DFT results

* hexagonal perovskite RbMgH3 [P63/mmc]: a fit to the RPA's screening (on r2SCAN's bands) inverse range of the screening 1.20 Å⁻¹
* PaYBr8 [I-4, No. 82]: a fit to the RPA's screening (on r2SCAN's bands) inverse range of the screening 1.22 Å⁻¹